Computed values

free-standing 6-cation-layer film of hexagonal P-3m1 La2O3 with (01-11) faces, indexed with a = 3.9 Å, b = 3.9 Å, c = 6.1 Å, (2×1) slab, each surface with 3 adsorbed NH3 per 55 Å² | r2SCAN+rVV10 (remark: not checked against measurements) | average Bader charge of surface OH bonded to 3 cations -0.78 e